Computed values

Q: What does DFT-PBEsol give for Fe₃Rh (space group P4/mmm)?
A: The mean spin polarisation of a current that phonons alone scatter is 73 %, the largest spin polarisation along any direction of a current that phonons alone scatter is 76 %, the size of the mean spin polarisation of a current that phonons alone scatter is 73 % and the phonon-limited resistivity at 300 K along the best direction is 8.00 μΩ cm.

Task: estimate the r²SCAN+U result for K4CuTeO6 (space group P-1) (remark: with a line 89% as strong at 361 cm⁻¹).
Answer: frequency of the strongest infrared line 416 cm⁻¹